DFT results

When Ti₇Pt (space group Fm3̄m) is calculated with HSE06, the theoretical band gap is 0.00 eV.
When VNbBr₆ (space group Fm3̄m) is calculated with MS0, the net magnetic moment is 0.25 μB per atom.
We ran HSE06+D3(BJ) on Sn₂TaSSe₅ (space group P3m1) (-0.75% (0001) biaxial strain) and found that its density of states within about 0.2 eV of the Fermi level is 0.199 states/eV per atom.
We ran GGA-PBEsol on Zn₆MgS₇ (space group R3m) and found that its theoretical band gap is 2.12 eV.
When Cu₂NiCoLa₂Si₄ (space group P4mm) (+1.5% (110) biaxial strain) is calculated with r²SCAN, the strain normal to the (110) plane is -1.371 %.
We ran r2SCAN+rVV10 on SnGeP₄Te₈ (space group C2/m) and found that its volume is 26.9 Å³ per atom.
We ran HLE17 on wolframite-type InVO4 (space group P2/c) (+2% biaxial strain in the (100) plane) and found that its hole mass (harmonic mean over directions) is 1.384 m_e.
We ran PET-OMat-S (machine-learned potential) on Ni₈Fe₂Mn (space group C2/m) and found that its shear modulus (Hill average) is 84.48 GPa, its Young's modulus (Hill average) is 218.1 GPa, its Poisson's ratio (Hill average) is 0.291, its longitudinal speed of sound in a polycrystal is 5.763 km/s, its transverse speed of sound in a polycrystal is 3.131 km/s and its elastic Debye temperature is 465.6 K.
We ran GGA-PBEsol on 51R-silicon carbide (+1.2% strain applied along the [0001] axis) and found that its theoretical band gap is 1.83 eV. Measurements on unstrained SiC (4H, P63mc) find a band gap of 3.23 eV (300 K).
When VSn2PtTe8 (space group P-3m1) is calculated with TM (remark: doubtful: it includes the strain energy of another functional's geometry), the formation energy is -0.25 eV per atom.
When Lu2NiAl4Si2 (space group I4/mmm) is calculated with rMS-RPBEl, the density of states within about 0.2 eV of the Fermi level is 0.329 states/eV per atom.
When LiLa2RuO6 (space group P21/c) (-2% uniaxial strain along [100]) is calculated with HSE06, the theoretical band gap is 2.25 eV.
When NbWMoS6 (space group P3m1) (-3% uniaxial strain along [11-20]) is calculated with GFN1-xTB (tight binding) (remark: doubtful: it relaxed to a cell whose proportions differ from the given one's by over 8%), the density of states within about 0.2 eV of the Fermi level is 0.469 states/eV per atom, the energy relative to the unstrained cell is 7.198 meV/atom and the uniaxial stress, positive in tension is -4.879 GPa.
When Ga₂B₃NAs₄ (space group R3m) is calculated with r²SCAN, the density of states within about 0.2 eV of the Fermi level is 0.063 states/eV per atom.
When ordered In₀.₇₅Al₀.₂₅Sb (space group R3̄m) is calculated with PET-OMat-S (machine-learned potential), the volume is 27.7 Å³ per atom.
We ran r²SCAN on Fe6InSb (space group P4/mmm) (+2.4% biaxial strain in the (001) plane) and found that its net magnetic moment is 2.03 μB per atom.
When RhScGe (space group P6̄2m) (+1.6% strain applied along the [112̄0] axis) is calculated with HISS, the volume is 16.3 Å³ per atom.
When BaPd2Cd (space group Pmmn) is calculated with GGA-PBEsol, the bulk modulus is 44 GPa.
We ran PET-MAD-S 1.6 (machine-learned potential) on MgZrPd2 (space group P63/mmc) and found that its formation energy is -0.67 eV per atom.
When In₂Fe₃B₂ (space group Cmmm) (ferromagnetic (001) planes stacked antiferromagnetically) is calculated with GGA-PBEsol, the volume is 11.7 Å³ per atom.
We ran LDA on HgPbSe₂ (space group P3m1) (remark: doubtful: it includes the strain energy of another functional's geometry) and found that its formation energy is -0.28 eV per atom.
When TiNi4Pt (space group F-43m) (at 10 GPa) is calculated with EAM (force field), the volume is 11.7 Å³ per atom.
We ran GGA-PBEsol on Sc₃Ga₂InN₆ (space group Amm2) (+1% (001) biaxial strain) and found that its hole mass (harmonic mean over directions) is 0.146 m_e, its energy relative to the unstrained cell is 1.561 meV/atom and its mean in-plane stress, positive in tension is 2.066 GPa.
We ran r2SCAN+D3(BJ) on TeAsI (space group P2₁/m) and found that its theoretical band gap is 1.02 eV.
When NiRhVTa₅ (space group P1) (ordered P1 structure with 58% unlike-atom pairs) is calculated with r2SCAN+rVV10 (remark: doubtful: it includes the strain energy of another functional's geometry), the energy relative to the Pmm2 order is 3.444 meV/atom.
When Sb₃AsS₃ (space group R3̄m) (-0.75% (0001) biaxial strain) is calculated with rev-vdW-DF2, the density of states within about 0.4 eV of the Fermi level is 0.122 states/eV per atom, the energy relative to the unstrained cell is 0.848 meV/atom and the mean in-plane stress, positive in tension is -0.681 GPa.
We ran LDA on perfluoropentacene (C₂₂F₁₄) (space group C2/m) (remark: doubtful: it includes the strain energy of another functional's geometry) and found that its formation energy is -0.58 eV per atom.
When Y3Ru2In (space group P4/mmm) (+2% uniaxial strain along [100], other dimensions held) is calculated with HSE06, the density of states within about 0.2 eV of the Fermi level is 0.417 states/eV per atom, the energy relative to the unstrained cell is 4.518 meV/atom and the uniaxial stress, positive in tension is 3.414 GPa.
When Cs3SbF6 (space group R3) is calculated with r²SCAN, the formation energy is -2.82 eV per atom.
When Al₄Cu₃Ni (space group Cmmm) is calculated with MACE-MPA-0 (machine-learned potential) (remark: doubtful: it relaxed to a cell whose proportions differ from the given one's by over 8%), the volume is 12.9 Å³ per atom.
When FeY₂MgO₆ (space group C2/m) (at a pressure of 6 GPa) is calculated with HSE06, the net magnetic moment is 0.20 μB per atom.
We ran r²SCAN on Zn₃Hg₄MgS₈ (space group P3m1) and found that its mean electron effective mass is 0.12 electron masses.